{"compound": "bimolecular gas-phase exchange MoF₆ + AlH(CH₃)₂ → MoHF₅ + Al(CH₃)₂F", "method": "ωB97X-D3(BJ)", "length of the new molybdenum–hydrogen bond in the first reaction product [Å]": 1.65, "MBO(Mo–H) for the new bond in the first product": 0.92, "q_Hirshfeld(Mo) in product 1 [e]": 1.06, "length of the newly formed Al–F bond in the second product [Å]": 1.67, "Mayer bond index for the Al-F bond formed in the second product": 1.06, "Hirshfeld charge at the Al center of the second product [e]": 0.65}
{"compound": "gaseous MoH(CO)", "system": "name: carbonylhydridomolybdenum", "method": "ωB97X-D3(BJ)", "Mo–H distance [Å]": 1.808, "Mo–C distance [Å]": 2.163, "C–Mo–H valence angle [degrees]": 180}
{"compound": "bimolecular gas-phase exchange MoO₂Cl₂ + BH₃ → MoH(O)₂Cl + BH₂Cl", "method": "ωB97X-D3(BJ)", "length of the new molybdenum–hydrogen bond in the first reaction product [Å]": 1.70, "MBO(Mo–H) for the new bond in the first product": 0.93, "q_Hirshfeld(Mo) in product 1 [e]": 0.86}
{"compound": "the transition state of the gas-phase ligand exchange MoH2Cp2 + BCl3 → MoHCp2Cl + BHCl2", "system": "singlet path", "method": "ωB97X-D3(BJ)", "breaking Mo–H bond length [Å]": 2.31, "Mayer bond order (MBO) of the Mo–H bond being broken": 0.15, "breaking B–Cl bond length [Å]": 1.90, "Mayer bond order (MBO) of the B–Cl bond being broken": 0.91, "length of the forming Mo–Cl bond [Å]": 3.05, "Mayer bond order of the developing molybdenum–chlorine bond": 0.28}
{"compound": "gaseous MoHF4", "system": "name: tetrafluorohydridomolybdenum", "method": "ωB97X-D3(BJ)", "Mo–H distance [Å]": 1.650, "length of the shortest bond between central Mo and ligand F [Å]": 1.798, "maximum centre-to-ligand Mo–F distance [Å]": 1.873, "min ∠F-Mo-F [degrees]": 90, "largest ∠F–Mo–F [degrees]": 177, "minimum bond angle θ(F–Mo–H) [degrees]": 88}
{"compound": "gas-phase ligand exchange MoO2(acac)2 + AlH3 → MoH(O)2(acac) + AlH2(acac)", "system": "acac: acetylacetonate", "method": "ωB97X-D3(BJ)", "length of the new molybdenum–hydrogen bond in the first reaction product [Å]": 1.70, "MBO(Mo–H) for the new bond in the first product": 0.92, "q_Hirshfeld(Mo) in product 1 [e]": 0.86, "length of the newly formed Al–O bond in the second product [Å]": 1.84, "Mayer bond index for the Al-O bond formed in the second product": 1.38, "Hirshfeld charge at the Al center of the second product [e]": 0.41}
{"compound": "reactant complex of the gas-phase abstraction MoHCp(CO)3 + H → MoCp(CO)3 + H2", "system": "2S+1 = 2", "method": "ωB97X-D3(BJ)", "Mo-H bond length (bond that breaks during the reaction) [Å]": 1.70, "Mo-H Mayer bond order (bond broken by the reaction)": 0.72, "H–H distance (bond formed in the reaction) [Å]": 3.43, "MBO(H–H) for the bond made in the reaction": 0.00}
{"compound": "gas-phase ligand exchange MoCp(CO)2(NO) + AlH3 → MoH(CO)2(NO) + AlH2Cp", "method": "ωB97X-D3(BJ)", "length of the new molybdenum–hydrogen bond in the first reaction product [Å]": 1.79, "MBO(Mo–H) for the new bond in the first product": 0.90, "q_Hirshfeld(Mo) in product 1 [e]": 0.47, "length of the newly formed Al–C bond in the second product [Å]": 2.23, "Mayer bond index for the Al-C bond formed in the second product": 1.88, "Hirshfeld charge at the Al center of the second product [e]": 0.40}
{"compound": "transition state of the gas-phase insertion MoH2Cp2 + SiF2 → MoH(SiHF2)Cp2", "system": "on the singlet potential energy surface", "method": "ωB97X-D3(BJ)", "breaking Mo–H bond length [Å]": 2.64, "Mayer bond order (MBO) of the Mo–H bond being broken": 0.15, "length of the forming Mo–Si bond [Å]": 2.34, "Mayer bond order of the developing molybdenum–silicon bond": 0.98, "length of the forming Si–H bond [Å]": 1.51, "Mayer bond order of the developing silicon–hydrogen bond": 0.80}
{"compound": "the reactant complex of the gas-phase reaction MoH2Cp2 + cyclo[OSiH2OSiH2OSiH2OSiH2] → MoH(OSiH2OSiH2OSiH2OSiH3)Cp2", "system": "singlet; second reactant: a molecular model of a siloxane ring of four Si; surface modeled: silica", "method": "ωB97X-D3(BJ)", "Mo-H bond length (bond that breaks during the reaction) [Å]": 1.69, "Mo-H Mayer bond order (bond broken by the reaction)": 0.81, "Si-O bond length (bond that breaks during the reaction) [Å]": 1.63, "Si-O Mayer bond order (bond broken by the reaction)": 1.10, "Mo–O distance (bond formed in the reaction) [Å]": 4.56, "Mayer bond order of the Mo–O bond formed in the reaction": 0.00}
{"compound": "transition state of the gas-phase reaction MoH2Cp2 + Si(OH)(OSiH3)3 → MoHCp2(OH) + SiH(OSiH3)3", "system": "singlet path; second reactant: a molecular model of a lone silanol; surface modeled: silica", "method": "ωB97X-D3(BJ)", "breaking Mo–H bond length [Å]": 2.31, "Mayer bond order (MBO) of the Mo–H bond being broken": 0.23, "breaking Si–O bond length [Å]": 1.71, "Mayer bond order (MBO) of the Si–O bond being broken": 0.98, "length of the forming Mo–O bond [Å]": 2.58, "Mayer bond order of the developing molybdenum–oxygen bond": 0.17}
{"compound": "gaseous MoH(CO)4⁻", "system": "singlet, anion of: tetracarbonylhydridomolybdenum", "method": "ωB97X-D3(BJ)", "Mo–H distance [Å]": 1.859, "length of the shortest bond between central Mo and ligand C [Å]": 1.933, "maximum centre-to-ligand Mo–C distance [Å]": 2.027, "min ∠C-Mo-C [degrees]": 86, "largest ∠C–Mo–C [degrees]": 176, "minimum bond angle θ(C–Mo–H) [degrees]": 92}
{"compound": "gas-phase ligand exchange MoH2Cp2 + BCl3 → MoHCp2Cl + BHCl2", "method": "ωB97X-D3(BJ)", "length of the reacting Mo–H bond in the first reactant [Å]": 1.67, "Mayer bond index for the Mo-H bond that reacts in the first reactant": 0.84, "Hirshfeld charge of Mo in the first reactant [e]": 0.35, "bond distance d(B–Cl) (reactant 2, reacting bond) [Å]": 1.74, "Mayer bond order (MBO) of the reactive B–Cl bond in the second reactant": 1.33, "q(B) (Hirshfeld, second reactant) [e]": 0.16}
{"compound": "bimolecular gas-phase exchange MoO₂F₂ + SiH₂Cl₂ → MoH(O)₂F + SiHCl₂F", "method": "ωB97X-D3(BJ)", "length of the new molybdenum–hydrogen bond in the first reaction product [Å]": 1.70, "MBO(Mo–H) for the new bond in the first product": 0.93, "q_Hirshfeld(Mo) in product 1 [e]": 0.97, "length of the newly formed Si–F bond in the second product [Å]": 1.59, "Mayer bond index for the Si-F bond formed in the second product": 1.15, "Hirshfeld charge at the Si center of the second product [e]": 0.43}
{"compound": "the gas-phase protolysis MoH2Cp2 + N2H4 → MoH(NH2NH)Cp2 + H2", "method": "ωB97X-D3(BJ)", "length of the reacting Mo–H bond in the first reactant [Å]": 1.67, "Mayer bond index for the Mo-H bond that reacts in the first reactant": 0.84, "Hirshfeld charge of Mo in the first reactant [e]": 0.35, "bond distance d(H–N) (reactant 2, reacting bond) [Å]": 1.02, "Mayer bond order (MBO) of the reactive H–N bond in the second reactant": 0.99}
{"compound": "gaseous MoHCl4", "system": "name: tetrachlorohydridomolybdenum", "method": "ωB97X-D3(BJ)", "Mo–H distance [Å]": 1.639, "length of the shortest bond between central Mo and ligand Cl [Å]": 2.212, "maximum centre-to-ligand Mo–Cl distance [Å]": 2.261, "min ∠Cl-Mo-Cl [degrees]": 98, "largest ∠Cl–Mo–Cl [degrees]": 146, "minimum bond angle θ(Cl–Mo–H) [degrees]": 73}